{"formula": "Mo solute atom in the Σ9 (114)/[1-10] symmetric tilt GB of face-centred cubic Rh", "case": "solute on the Rh site 3.4 Å away from the interface plane, boundary area of 1.23 nm² per solute atom", "xc": "r²SCAN", "remark": "this method missed its lab check", "segregation energy ΔE_seg from a bulk Rh substitutional site (negative if bound) [eV]": -0.10}